Calculated properties

Within r²SCAN, Ni$_3$RuSi$_4$ (nickel ruthenium silicide) [#146] is found to have an average energy of a set of vacancies of 0.28 eV.
Cu6Zn3Ga [P21/m] was studied in r²SCAN, where its V/N equals 12 Å³/atom.
Within r²SCAN, the Ba-Pt-Au compound Ba$_2$PtAu [#38] is found to have a V/N of 32 Å³/atom.
Within RPBE, the (100) surface of Fe3Co4Al [P4/mmm] is found to have a surface energy γ of 2.1 J m⁻².
Within r2SCAN+rVV10, Y$_2$GaS (yttrium gallium sulfide) [#63] is found to have a V/N of 22 Å³/atom.
Within HSE06, LiTlCdSe$_3$ (lithium thallium cadmium selenide) [#8] is found to have a computed minimum direct band gap of 1.43 eV and a computed electronic band gap E$_g$ with SOC included of 1.29 eV.
Within r2SCAN+rVV10, La4Ru2I [R-3m] is found to have a computed energy gap of 0.0 eV.
half-Heusler MgNiSb [#216] was studied in r2SCANh, where its enthalpy of formation equals -0.5 eV per atom.
Interstitial Be in Cd8Te7Se [F-43m] was studied in a hydrogen-like model (on r2SCAN+rVV10's band mass) (remark: a hydrogen-like estimate), where its min(E$_T$ − E$_V$, E$_C$ − E$_T$) for the deepest defect level equals 0.06 eV.
Nd2PdO4 [I4/mmm] was studied in r²SCAN, where its V/N equals 14 Å³/atom.
Li3LaSb2 [P-3m1] was studied in r²SCAN, where its enthalpy of formation equals -1.0 eV per atom.
Hf2Te3 [R-3] was studied in r²SCAN, where its compression modulus equals 58 GPa.
Fe53Au [R32] was studied in r²SCAN, where its magnetic moment equals 2.7 Bohr magnetons per atom.
the Mg-Rh compound MgRh$_3$ [#44] was studied in PBEsol, where its modulus of rigidity (G) equals 98 GPa and its elastic modulus equals 255 GPa.
the Pd-In compound Pd$_2$In [#62] was studied in r²SCAN, where its mass density equals 10.97 g cm⁻³, its signed distance to the hull of all other phases (positive above) equals -10 meV per atom, its cohesive energy E$_c$ equals 4.09 eV per atom and its density of states at the Fermi level equals 0.40 per eV per atom.
Ag$_2$SiS$_3$ [#14] was studied in DD-r2SCANH with spin-orbit coupling, where its computed energy gap equals 3.0 eV.
Within r²SCAN, Ca2La2MgTi3O12 [P1] is found to have an equilibrium morphology flatness of 1.018, a percentage area of the main crystallographic form in the equilibrium habit of 15 % and a Wulff shape sphericity Ψ of 0.94.
YSF [Cmcm] was studied in r²SCAN, where its magnetic moment equals 0.0 Bohr magnetons per atom.
Within r²SCAN, AuTi$_5$N$_4$ (gold titanium nitride) [#166] is found to have a mass density of 7.41 g cm⁻³, a signed distance to the hull of all other phases (positive above) of 30 meV per atom, a cohesive energy E$_c$ of 6.25 eV per atom and a density of states at the Fermi level of 0.61 per eV per atom.
Within HSE06, CaMgS2 [R-3m] is found to have a computed energy gap of 3.8 eV.
Within r2SCAN0, Ba$_{24}$Sr$_{11}$CrO$_{36}$ (barium strontium chromium oxide) [#6] is found to have an enthalpy of formation of -2.8 eV per atom.
NdBiO$_2$Br$_2$ [#99] was studied in r2SCAN+D4 (remark: 4f moments left out), where its magnetic moment equals 0.0 Bohr magnetons per atom.
The neutral nitrogen vacancy in Mg$_4$TiN$_4$ (magnesium titanium nitride) [#63] (N-rich limit) was studied in r²SCAN, where its E$_f$ equals 4.1 eV.
MgZrNi4 [F-43m] was studied in r²SCAN, where its V/N equals 13 Å³/atom.